PBEsol predicts that monoclinic Ag3VO4 (C2/c, No. 15) has a hole mass (harmonic mean over directions) of 1.111 m_e.